{"formula": "bixbyite In2O3", "sg": "Ia-3", "case": "Os on In's site, charge +1, spin 1, on the In site with 6 O at a mean 2.18 Å, about Ci symmetry", "xc": "PBEsol on HSE06 geometries", "summed spin population Σρ(In) [electrons]": 0.02, "summed spin population Σρ(O) [electrons]": 0.48, "summed spin population Σρ(Os) [electrons]": 1.50}